Simulation summary

DFT (LDA) gives a sheet of NbWReS6 (+1% uniaxial strain in its plane, at right angles to a shortest lattice vector, other dimensions held) an E_vac − E_CBM of 4.75 eV.
DFT (r2SCAN) gives a 2D sheet of InSbSeTe2 (remark: doubtful) an E_vac − E_CBM of 4.26 eV.